DFT results

At the DFT (r2SCAN) level, the O_N–Hᵢ center in beta-silicon nitride (remark: the host may rearrange around O_N–H_i(-4); some electrons of O_N–H_i(-4) may be the host's own; O_N–H_i(-4) may not be converged) shows an ε(4-/2-) − Ev of 4.79 eV. At the DFT (r2SCAN) level, a chemically disordered alloy of AgRh₀.₇₆₇Ga₀.₂₃₃O₂ (space group R3̄m) shows a volume of 12.6 Å³/atom. At the DFT (r2SCAN) level, Mn₃GeC(101) (space group I4/mcm) (Mn termination above MnGe) shows an electron work function of 4.38 eV. According to r²SCAN+rVV10, a (110)-oriented surface of magnesium mercury cadmium sulfide (MgHgCd₂S₄) (space group I4̄2m) (Cd₂S₂ termination above MgHgS₂, from the bulk band edges) has an IP of 6.36 eV.